Relaxed structures from a DFT study of the reaction NiCp(NO)* → Ni(Cp)* + NO* on Ni-terminated δ-Ni2Si(100) (axes b < a < c) precovered with 2.9 N(CH3)2 per nm²

They can include metastable forms and reference structures, such as a clean host or a free molecule. Learned potentials proposed many of the starting structures, and made any amorphous part.

A slab (C6H18N3Ni48Si24), relaxed in rev-vdW-DF2 with the first 32 atoms held:
99
Lattice="10.2355 0 0 -0.551 10.2207 0 0 0 25" pbc="T T F"
Ni 0.311 1.679 6
Ni 7.85 4.234 6
Ni 5.154 6.789 6
Ni 2.457 9.344 6
Ni 4.737 0.949 6.646
Ni 2.041 3.504 6.646
Ni 9.58 6.059 6.646
Ni 6.883 8.614 6.646
Si 9.008 0.055 6.872
Si 6.311 2.61 6.872
Si 3.615 5.165 6.872
Si 0.918 7.72 6.872
Si 2.542 1.332 7.232
Si -0.155 3.887 7.232
Si 7.384 6.443 7.232
Si 4.687 8.998 7.232
Ni 8.507 2.226 7.459
Ni 5.81 4.782 7.459
Ni 3.114 7.337 7.459
Ni 0.417 9.892 7.459
Ni 6.777 0.401 8.104
Ni 4.081 2.956 8.104
Ni 1.384 5.511 8.104
Ni 8.923 8.067 8.104
Ni 0.762 2.154 8.508
Ni 8.3 4.709 8.508
Ni 5.604 7.264 8.508
Ni 2.907 9.819 8.508
Ni 9.268 0.329 9.154
Ni 6.571 2.884 9.154
Ni 3.874 5.439 9.154
Ni 1.178 7.994 9.154
Si 4.996 1.222 9.306
Si 2.287 3.778 9.316
Si 9.829 6.324 9.378
Si 7.146 8.874 9.351
Si 8.735 2.484 9.772
Si 6.053 5.021 9.785
Si 3.349 7.574 9.772
Si 0.639 10.144 9.79
Ni 2.785 1.586 9.887
Ni 4.926 9.248 9.896
Ni 0.073 4.139 9.981
Ni 7.616 6.682 9.965
Ni 7.196 0.829 10.516
Ni 4.522 3.426 10.542
Ni 1.778 5.953 10.533
Ni 9.332 8.483 10.576
Ni 5.215 6.839 10.993
Ni 2.487 9.364 11.027
Ni 0.333 1.739 11.078
Ni 7.909 4.319 11.063
Ni 4.716 0.912 11.529
Ni 1.986 3.473 11.534
Ni 6.872 8.546 11.606
Ni 9.545 6.062 11.659
Si 8.933 0.013 12.11
Si 3.556 5.068 12.13
Si 2.538 1.29 12.188
Ni 8.457 2.216 12.187
Si 6.222 2.532 12.187
Ni 5.749 4.746 12.248
Ni 3.112 7.291 12.183
Si 0.893 7.657 12.161
Si 4.674 8.98 12.211
Ni 0.4 9.876 12.195
Si 10.013 3.902 12.435
Si 7.417 6.457 12.412
Ni 6.734 0.37 12.86
Ni 4.021 2.879 12.862
Ni 1.452 5.468 12.916
Ni 8.984 8.168 13.07
N 6.536 5.696 13.866
H 5.154 7.304 14.066
H 1.428 2.389 14.22
N 0.445 4.276 14.172
H 7.871 4.087 14.26
H 9.524 5.987 14.704
C 5.647 6.542 14.678
C 7.108 4.688 14.77
N 9.04 8.642 14.836
C 1.09 3.172 14.905
H 7.062 9.375 14.895
H 6.304 4.009 15.102
H 4.864 5.913 15.137
H 0.831 8.125 15.135
C -0.095 5.213 15.173
H 1.962 3.544 15.471
H 6.229 7.035 15.477
C 7.997 9.415 15.477
H 8.841 0.261 15.592
H 0.368 2.73 15.617
C 0.031 8.71 15.608
H 7.537 5.181 15.657
H 0.744 5.703 15.696
H 0.387 9.757 15.71
H 9.552 4.666 15.93
H 7.791 9.026 16.496
H -0.137 8.325 16.636
